{"formula": "bond scission of adsorbed AlHI that gives AlH* and I* on molybdenum (110)", "xc": "harmonic transition-state theory on rev-vdW-DF2", "remark": "this method missed its lab check on barriers", "common logarithm of the rate constant of the back reaction in s⁻¹ per site, at 300 °C and unit coverages": 9.1}
{"formula": "elementary step SiHOH* + * → OH* + SiH* on Ru(0001)", "xc": "harmonic transition-state theory on optB88-vdW//rev-vdW-DF2", "remark": "the same calculation in rev-vdW-DF2 missed its lab check on barriers; the barrier may be far too high, as the path may not begin at the reactant's lowest pose", "common logarithm of the rate constant of the back reaction in s⁻¹ per site, at 300 °C and unit coverages": 8.2}
{"formula": "the reaction AlBr2* → AlBr* + Br* on Al-terminated Al3Ta(110)", "xc": "harmonic transition-state theory on rev-vdW-DF2", "remark": "this method missed its lab check on barriers; the surface itself rearranges", "common logarithm of the rate constant of the back reaction in s⁻¹ per site, at 300 °C and unit coverages": 11.0}
{"formula": "hydrogen loss from adsorbed Si2H6 (Si2H6* → SiH3SiH2* + H*) on the Si/Ti-terminated C54-TiSi2(131) slab with bulk axes a < b < c", "xc": "harmonic transition-state theory on optB88-vdW//rev-vdW-DF2", "remark": "the same calculation in rev-vdW-DF2 missed its lab check on barriers; an adsorbate has partly split", "common logarithm of the rate constant of the back reaction in s⁻¹ per site, at 300 °C and unit coverages": 9.3}
{"formula": "reaction Al(C2H5)(Cp)* → Al(C2H5)* + (Cp)* on Al-terminated θ-CuAl2(001)", "xc": "harmonic transition-state theory on optB88-vdW//rev-vdW-DF2", "remark": "the same calculation in rev-vdW-DF2 missed its lab check on barriers; the saddle has no imaginary mode on a rigid slab", "common logarithm of the rate constant of the back reaction in s⁻¹ per site, at 300 °C and unit coverages": 9.9}
{"formula": "SiF3I* -> SiF2I* + F* on IrSi(011) with Si termination, in the b < a < c setting", "xc": "harmonic transition-state theory on RPBE//rev-vdW-DF2", "remark": "the path may rise further; only an estimate, as no saddle converged; further bonds break past the saddle", "common logarithm of the rate constant of the back reaction in s⁻¹ per site, at 300 °C and unit coverages": -5.2, "log10 of the reactive sticking coefficient at 300 °C": -12.3}
{"formula": "the reaction Si3H8* + Cl* → SiH3SiH2SiH2* + HCl* on Si-terminated Mo3Si(110)", "xc": "harmonic transition-state theory on rev-vdW-DF2", "remark": "this method missed its lab check on barriers; an adsorbate has partly split", "common logarithm of the rate constant of the back reaction in s⁻¹ per site, at 300 °C and unit coverages": 9.3}
{"formula": "hexagonal MoSi2(10-11) surface reaction H2O(ad) + Br(ad) → HBr(ad) + OH(ad) (Si termination)", "xc": "harmonic transition-state theory on rev-vdW-DF2", "remark": "this method missed its lab check on barriers", "common logarithm of the rate constant of the back reaction in s⁻¹ per site, at 300 °C and unit coverages": 10.7}
{"formula": "surface reaction N2H4(ads) + Cl(ads) → NH2NH(ads) + HCl(ads) on Mo/N-terminated β-Mo2N(001)", "xc": "harmonic transition-state theory on r²SCAN+rVV10//rev-vdW-DF2", "remark": "the same calculation in rev-vdW-DF2 missed its lab check on barriers; no saddle, and the path may rise further", "common logarithm of the rate constant of the back reaction in s⁻¹ per site, at 300 °C and unit coverages": 11.5}
{"formula": "reaction IrF2* + H* → IrF* + HF* on Ir(211) precovered with 3.7 N per nm²", "case": "lateral cell area: 1.09 nm²", "xc": "harmonic transition-state theory on optB88-vdW//rev-vdW-DF2", "remark": "the same calculation in rev-vdW-DF2 missed its lab check on clean surfaces' barriers", "common logarithm of the rate constant of the back reaction in s⁻¹ per site, at 300 °C and unit coverages": 7.7}
{"formula": "CNH2* -> CNH* + H* on PtSi(011) with Si termination, in the b < a < c setting", "xc": "harmonic transition-state theory on optB88-vdW//rev-vdW-DF2", "remark": "the same calculation in rev-vdW-DF2 missed its lab check on barriers", "common logarithm of the rate constant of the back reaction in s⁻¹ per site, at 300 °C and unit coverages": 3.7}
{"formula": "decomposition of adsorbed RhF to Rh and F adatoms on Rh(111) precovered with 23.8 × 10¹⁴ B atoms/cm²", "case": "lateral cell area: 1.01 nm²", "xc": "harmonic transition-state theory on optB88-vdW//rev-vdW-DF2", "remark": "the same calculation in rev-vdW-DF2 missed its lab check on clean surfaces' barriers; the surface itself rearranges; the layer rearranges into a lower form than its reference; an adsorbed state may be short-lived; the layer has a lower arrangement that the search missed; the saddle has no imaginary mode on a rigid slab; counts from the reactant's rearranged layer", "common logarithm of the rate constant of the back reaction in s⁻¹ per site, at 300 °C and unit coverages": -1.6}
{"formula": "Al(CH3)3Cl(a) → Al(CH3)3(a) + Cl(a) on the Al-terminated (100) face of RuAl", "xc": "harmonic transition-state theory on rev-vdW-DF2", "remark": "this method missed its lab check on barriers", "common logarithm of the rate constant of the back reaction in s⁻¹ per site, at 300 °C and unit coverages": 10.9}
{"formula": "surface reaction AlH(CH3)2Cl* + RhCl2* ⟶ Al(CH3)2Cl* + RhHCl2* on the Al/Rh-terminated RhAl(110) slab", "xc": "harmonic transition-state theory on rev-vdW-DF2", "remark": "this method missed its lab check on barriers; close to its periodic image, so may depend on the cell's size; only an estimate, as no saddle converged; further bonds break past the saddle", "common logarithm of the rate constant of the back reaction in s⁻¹ per site, at 300 °C and unit coverages": 9.5}
{"formula": "SiFI3(a) → SiFI2(a) + I(a) on the Si-terminated (111) face of CoSi2", "xc": "harmonic transition-state theory on RPBE//rev-vdW-DF2", "common logarithm of the rate constant of the back reaction in s⁻¹ per site, at 300 °C and unit coverages": -1.1, "log10 of the reactive sticking coefficient at 300 °C": -12.3}
{"formula": "cyclo[CH2CH2CH2CHCH]* → cyclo[CH2CH2CHCHCH]* + H* on the Al-terminated (110) surface of Al3Ti", "xc": "harmonic transition-state theory on optB88-vdW//rev-vdW-DF2", "remark": "the same calculation in rev-vdW-DF2 missed its lab check on barriers; a lower minimum than the products' lies just after the saddle", "common logarithm of the rate constant of the back reaction in s⁻¹ per site, at 300 °C and unit coverages": 5.5}
{"formula": "the reaction AlH2(iPr-amd)* → AlH(iPr-amd)* + H* on Al/Co-terminated CoAl(110)", "case": "iPr-amd: N,N'-diisopropylacetamidinate", "xc": "harmonic transition-state theory on rev-vdW-DF2", "remark": "this method missed its lab check on barriers", "common logarithm of the rate constant of the back reaction in s⁻¹ per site, at 300 °C and unit coverages": 12.3, "log10 of the reactive sticking coefficient at 300 °C": 0.0}
{"formula": "NbI5* + SiI3* → NbI4* + SiI4* on NbSi2(10-12) (Si termination)", "xc": "harmonic transition-state theory on rev-vdW-DF2", "remark": "this method missed its lab check on barriers; the surface itself rearranges; close to its periodic image, so may depend on the cell's size; further bonds break past the saddle", "common logarithm of the rate constant of the back reaction in s⁻¹ per site, at 300 °C and unit coverages": 9.4}
{"formula": "the reaction C6H6* → cyclo[CCHCHCHCHCH]* + H* on Cu(111)", "xc": "harmonic transition-state theory on RPBE//rev-vdW-DF2", "common logarithm of the rate constant of the back reaction in s⁻¹ per site, at 300 °C and unit coverages": 10.6, "log10 of the reactive sticking coefficient at 300 °C": -17.9}
{"formula": "surface reaction between WO2Cl2* and SiH3* giving WO2Cl* and SiH3Cl* on tungsten (110)", "xc": "harmonic transition-state theory on rev-vdW-DF2", "remark": "this method missed its lab check on barriers", "common logarithm of the rate constant of the back reaction in s⁻¹ per site, at 300 °C and unit coverages": 3.9}
{"formula": "fragmentation of adsorbed Ta(CH3)3Cl2 into Ta(CH3)2Cl2 and CH3 adspecies on Si-terminated TaSi2(10-12)", "xc": "harmonic transition-state theory on r²SCAN+rVV10//rev-vdW-DF2", "remark": "the same calculation in rev-vdW-DF2 missed its lab check on barriers; the surface itself rearranges", "common logarithm of the rate constant of the back reaction in s⁻¹ per site, at 300 °C and unit coverages": -0.9}
{"formula": "the reaction Hacac* → acac* + H* on Al/Ir-terminated IrAl(110)", "case": "Hacac: acetylacetone (enol), acac: acetylacetonate", "xc": "harmonic transition-state theory on RPBE//rev-vdW-DF2", "common logarithm of the rate constant of the back reaction in s⁻¹ per site, at 300 °C and unit coverages": 4.3, "log10 of the reactive sticking coefficient at 300 °C": -11.3}
{"formula": "SiI4* → SiI3* + I* on Co/Si-terminated CoSi(100)", "xc": "harmonic transition-state theory on rev-vdW-DF2", "remark": "this method missed its lab check on barriers; further bonds break past the saddle", "common logarithm of the rate constant of the back reaction in s⁻¹ per site, at 300 °C and unit coverages": 11.5, "log10 of the reactive sticking coefficient at 300 °C": 0.0}
{"formula": "the reaction SiFI* → SiI* + F* on Ni/Si-terminated NiSi(111)", "xc": "harmonic transition-state theory on optB88-vdW//rev-vdW-DF2", "remark": "the same calculation in rev-vdW-DF2 missed its lab check on barriers", "common logarithm of the rate constant of the back reaction in s⁻¹ per site, at 300 °C and unit coverages": -1.0}